Simulation summary

| formula | space group | case | method | result |
|---|---|---|---|---|
| TiNbN2 | P-6m2 | +1% uniaxial strain along [0001] | DFT (r2SCAN) | calculated band gap 0.0 eV |
| SnGeSb2Te5 | P1 | P1 order with 44% unlike pairs | DFT (PBEsol) | energy relative to the Cm order -0.527 meV/atom |